First-principles data

* monoclinic ZrO2 in P21/c, F on O's site next to interstitial F, charge +1, spin 1/2, on the O site with 3 Zr at a mean 2.09 Å, about C1 symmetry, nucleus: F with 1 O at 2.09 Å, 3 Zr at 2.18 to 2.63 Å and 1 F at 2.24 Å, part of the defect, 2.09 Å from the atom with the most spin: r²SCAN on HSE06 geometries (remark: in a test radical the isotropic part was over 25% off the all-electron value) Fermi contact hyperfine constant for ¹⁹F 291 MHz, anisotropic hf coupling A$_{aniso}$ of ¹⁹F (A∥ = A$_{iso}$ + 2A_aniso) 274 MHz
* wurtzite GaN in P63mc, Sn on Ga's site next to interstitial F, charge +1, spin 1/2, about C1 symmetry, nucleus: F with 1 Ga at 1.90 Å, 1 N at 2.16 Å and 1 Sn at 2.23 Å, part of the defect, 2.16 Å from the atom with the most spin: HSE06 hybrid DFT (remark: in a test radical the isotropic part was over 25% off the all-electron value) Fermi contact hyperfine constant for ¹⁹F 325 MHz, anisotropic hf coupling A$_{aniso}$ of ¹⁹F (A∥ = A$_{iso}$ + 2A_aniso) 117 MHz
* monoclinic HfO$_2$, Sn-F pair (Sn$_{\mathrm{Hf}}$–F$_{\mathrm{O}}$), charge 0, spin 1/2, on the O site with 3 Hf at a mean 2.08 Å, about C1 symmetry, nucleus: F with 2 Hf at 2.08 to 2.21 Å and 1 Sn at 2.34 Å, part of the defect, 2.34 Å from the atom with the most spin: DD-PBE0 on HSE06 geometries (remark: this charge is never the stable one) Fermi contact hyperfine constant for ¹⁹F 517 MHz, anisotropic hf coupling A$_{aniso}$ of ¹⁹F (A∥ = A$_{iso}$ + 2A_aniso) 57.0 MHz, local spin population from Voronoi analysis 0.056 electrons
* MgO, Ga-F pair (Ga$_{\mathrm{Mg}}$–F$_{\mathrm{O}}$), charge +1, spin 1/2, about C4v symmetry, nucleus: F with 5 Mg at 1.95 to 2.21 Å, part of the defect, 2.55 Å from the atom with the most spin: DD-PBE0 on HSE06 geometries (remark: this charge is never the stable one) Fermi contact hyperfine constant for ¹⁹F 1054 MHz, anisotropic hf coupling A$_{aniso}$ of ¹⁹F (A∥ = A$_{iso}$ + 2A_aniso) 79.3 MHz, local spin population from Voronoi analysis 0.095 electrons